Formula	Case	Theory	Remark	Result
encounter complex of MoOCl$_4$ and GeH$_2$ preceding the gas-phase insertion that yields MoO(GeH$_2$Cl)Cl$_3$	2S+1 = 1	PW6B95-D3(BJ)//ωB97X-D3(BJ)	not checked against measurements	298 K enthalpy referenced to the isolated reactants -92.9 kJ mol⁻¹
P63mc phase of ZnO incorporating 2.6×10²¹ As atoms per cm³ in place of 6.25% of its Zn atoms	periodic neutral doping, host r2SCAN lattice, single mirror plane at the site, without spin-orbit coupling	TASK on r2SCAN geometries	the same calculation in HSE06 missed its lab check; the mass is rough, as the band is strongly mixed	m*$_e$,opt 0.697 mₑ; unscreened plasma frequency 2.29 eV